K2NaInAs2 (C2/c) by HSE06 -> calculated widest band gap in the vicinity of the Fermi level 1.357 eV, calculated E_LUMO − E_HOMO 1.357 eV
CoGe2PdSi2 (11-20) (R3m, rhombohedral), 4.0 Å thick film by r2SCAN -> electronic density of states near the Fermi level (within about 0.2 eV) 0.426 states/eV per atom
Ru5Si4W (P4/mmm, tetragonal) by r2SCAN -> electronic density of states near the Fermi level (within about 0.4 eV) 0.284 states/eV per atom
Nb2VPd9 (P4/mmm) by r2SCAN -> spin polarization near EF 32.92 %, largest local spin magnetic moment μ_spin 2.364 μB